crystal	symmetry	functional	result
Na2ZnSiSe4	I-42m	GGA-PBEsol	elastic constant C44 -3.60 GPa; median energy of the optical transitions 5.378 eV
Ag2AuIn	P4/mmm	PET-OMat-S (machine-learned potential)	elastic constant C44 20.67 GPa; Poisson's ratio (Hill average) 0.411